Calculated properties

hexagonal Y4AuC2Sb in P-6m2
functional: r2SCAN
field gradient Vzz (Au): 30.4 ×10²¹ V/m²
field gradient's asymmetry (Au): 0.00
quadrupole coupling size (Au): 402 MHz
highest NQR line (Au): 201 MHz

orthorhombic PdAu2Al6 in Immm
functional: r2SCAN
field gradient Vzz (Au): 1.10 ×10²¹ V/m²
field gradient's asymmetry (Au): 0.23

rhombohedral Ag6HgF8 in R-3
functional: r2SCAN
field gradient Vzz (Hg): 7.46 ×10²¹ V/m²
field gradient's asymmetry (Hg): 0.00
quadrupole coupling size (Hg): 69.8 MHz
highest NQR line (Hg): 34.9 MHz

triclinic C12H14HgN6S2 in P-1
functional: r2SCAN+rVV10
field gradient Vzz (Hg): -36.5 ×10²¹ V/m²
field gradient's asymmetry (Hg): 0.57
quadrupole coupling size (Hg): 342 MHz
highest NQR line (Hg): 180 MHz

tetragonal KHgAsO4 in I-4
functional: r2SCAN
field gradient Vzz (Hg): 16.1 ×10²¹ V/m²
field gradient's asymmetry (Hg): 0.00

Ca2IrCdN in P4/mmm
functional: r2SCAN
field gradient Vzz (Ir): -40.9 ×10²¹ V/m²
field gradient's asymmetry (Ir): 0.00

orthorhombic NiMnNp2S5 in Cmc21
functional: r2SCAN
field gradient Vzz (Ni): 5.92 ×10²¹ V/m²
field gradient's asymmetry (Ni): 0.09
quadrupole coupling size (Ni): 23.2 MHz
highest NQR line (Ni): 11.6 MHz
field gradient Vzz (Mn): -2.26 ×10²¹ V/m²
field gradient's asymmetry (Mn): 0.58

YSc2Au4Si4 in Immm
functional: r2SCAN
field gradient Vzz (Au): -7.53 ×10²¹ V/m²
field gradient's asymmetry (Au): 0.56
quadrupole coupling size (Au): 99.5 MHz
highest NQR line (Au): 52.3 MHz

tetragonal SrHfPt in P4/nmm
functional: r2SCAN
field gradient Vzz (Hf): 17.5 ×10²¹ V/m²

monoclinic PtAuGe3 in C2/m
functional: r2SCAN
field gradient Vzz (Pt): 13.5 ×10²¹ V/m²
field gradient's asymmetry (Pt): 0.97
field gradient Vzz (Au): -17.4 ×10²¹ V/m²
field gradient's asymmetry (Au): 0.72
quadrupole coupling size (Au): 230 MHz
highest NQR line (Au): 125 MHz

hexagonal LaNi2Au3 in P6/mmm
functional: r2SCAN
field gradient Vzz (Au): -21.5 ×10²¹ V/m²
field gradient's asymmetry (Au): 0.97
quadrupole coupling size (Au): 285 MHz
highest NQR line (Au): 163 MHz

monoclinic Sc2AuSi2 in C2/m
functional: r2SCAN
field gradient Vzz (Au): 14.5 ×10²¹ V/m²
field gradient's asymmetry (Au): 0.51
quadrupole coupling size (Au): 192 MHz
highest NQR line (Au): 100 MHz

V6PtGa5 in Immm
functional: r2SCAN
field gradient Vzz (Pt): -24.9 ×10²¹ V/m²
field gradient's asymmetry (Pt): 0.26

monoclinic C6H18O6OsP3S6 in C2/c
functional: r2SCAN+rVV10
field gradient Vzz (Os): -29.9 ×10²¹ V/m²
field gradient's asymmetry (Os): 0.07
quadrupole coupling size (Os): 621 MHz
highest NQR line (Os): 311 MHz

rhombohedral FePt2Al4 in R-3m
functional: r2SCAN
field gradient Vzz (Pt): 5.49 ×10²¹ V/m²
field gradient's asymmetry (Pt): 0.32

tetragonal Rh5IrPt2 in I4/mmm
functional: r2SCAN
field gradient Vzz (Ir): -3.75 ×10²¹ V/m²
field gradient's asymmetry (Ir): 0.00
quadrupole coupling size (Ir): 74.0 MHz
highest NQR line (Ir): 37.0 MHz
field gradient Vzz (Pt): 2.18 ×10²¹ V/m²
field gradient's asymmetry (Pt): 0.00

monoclinic TiPtZn2 in P21/m
functional: r2SCAN
field gradient Vzz (Pt): -21.3 ×10²¹ V/m²
field gradient's asymmetry (Pt): 0.34

tetragonal Fr2AgAuCl6 in I4/mmm
functional: r2SCAN+rVV10
field gradient Vzz (Au): -3.96 ×10²¹ V/m²
field gradient's asymmetry (Au): 0.00

trigonal PtAlIrO6 in P-31c
functional: r2SCAN
field gradient Vzz (Ir): 16.9 ×10²¹ V/m²
field gradient's asymmetry (Ir): 0.00

tetragonal MoPd9Au2 in P4/mmm
functional: r2SCAN
field gradient Vzz (Au): 2.86 ×10²¹ V/m²
field gradient's asymmetry (Au): 0.00

RuPt2 in Immm
functional: r2SCAN
field gradient Vzz (Ru): -0.48 ×10²¹ V/m²
field gradient's asymmetry (Ru): 0.86
quadrupole coupling size (Ru): 5.39 MHz
highest NQR line (Ru): 1.46 MHz
field gradient Vzz (Pt): -1.95 ×10²¹ V/m²
field gradient's asymmetry (Pt): 0.03

hexagonal Zr3NiCuAuAl3 in P-6
functional: r2SCAN
field gradient Vzz (Au): -10.7 ×10²¹ V/m²
field gradient's asymmetry (Au): 0.00
quadrupole coupling size (Au): 142 MHz
highest NQR line (Au): 71.1 MHz

orthorhombic La5Ir2Pt in Cmcm
functional: r2SCAN
field gradient Vzz (Ir): -8.55 ×10²¹ V/m²
field gradient's asymmetry (Ir): 0.33
quadrupole coupling size (Ir): 169 MHz
highest NQR line (Ir): 85.9 MHz
field gradient Vzz (Pt): 7.13 ×10²¹ V/m²
field gradient's asymmetry (Pt): 0.58

tetragonal CeFeRhSi2 in I-4m2
functional: r2SCAN
field gradient Vzz (Fe): 0.69 ×10²¹ V/m²
field gradient's asymmetry (Fe): 0.38
field gradient Vzz (Rh): -0.43 ×10²¹ V/m²
field gradient's asymmetry (Rh): 0.56
field gradient Vzz (Si): 2.46 ×10²¹ V/m²
field gradient's asymmetry (Si): 0.35